Simulation summary

Crystal; System; Theory; Remark; Result
Si-N cleavage reaction in silicon nitride wet etching by aqueous OH⁻ (model cluster Si(NHSiH3)(NH2)2-NH2); 3 further explicit waters, etchant at 1 mol/L, associative path; PBE0-D3(BJ)/SMD//B3LYP-D4; this method missed its lab check; "reactant-complex free energy at 25 °C, referenced to the free reactants 23.0 kJ mol⁻¹; Gibbs free energy of the first transition state (Si-O bond formation) relative to the separated reactants at 25 °C 64.5 kJ mol⁻¹; ΔG(INT1, adduct) at 25 °C relative to separated reactants 35.7 kJ mol⁻¹; ΔG(separated reactants → TS2) at 25 °C (H transfer) 35.2 kJ mol⁻¹; relative free energy at 25 °C of the adduct formed as the second intermediate, with the sum of the isolated reactants set to zero 21.3 kJ mol⁻¹; relative free energy of the product complex (PC) at 25 °C, with the sum of the isolated reactants set to zero -35.1 kJ mol⁻¹"
aqueous cleavage of the Si-Si bond of SiH3-SiH3 (a cluster model of silicon) by HF with H3O⁺; 3 further explicit waters, etchant at 1 mol/L, its parts already together, direct path with no adduct; PBE0-D3(BJ)/SMD//B3LYP-D4; this method missed its lab check; "reactant-complex free energy at 25 °C, referenced to the free reactants 28.8 kJ mol⁻¹; free-energy barrier from the separated reactants for Si–F bond formation and Si–Si bond cleavage with 3 hydrogen transfers at 25 °C 135.4 kJ mol⁻¹; relative free energy of the product complex (PC) at 25 °C, with the sum of the isolated reactants set to zero -31.2 kJ mol⁻¹"